DFT results

HfO₂ (space group Pca2₁), complex of Zr substituting for Hf and Y substituting for Hf, charge 0, spin 1/2, about C1 symmetry, nucleus: Y with 7 O at 2.15 to 2.43 Å, part of the defect, 4.67 Å from the atom with the most spin | PBEsol on HSE06 geometries (remark: the electron may be partly the host's own) | Voronoi atomic spin population ρ: 0.004 electrons
4H-SiC (space group P6₃mc), complex of a C-on-Si antisite and Al substituting for Si, 4H polytype, charge 0, spin 1/2, on the quasi-cubic site of Si and the quasi-cubic site of Si, about C1 symmetry, nucleus: C with 4 C at 1.59 to 1.68 Å, part of the defect, 1.59 Å from the atom with the most spin | r²SCAN on HSE06 geometries | Voronoi atomic spin population ρ: -0.004 electrons